Computed values

We ran PET-OMat-S (machine-learned potential) on CaScSb in P4/nmm, No. 129 and found that its volume is 28 Å³ per atom. When CdHgZn2Te4 in P-42m is calculated with vdW-DF2, the formation energy is -0.4 eV per atom.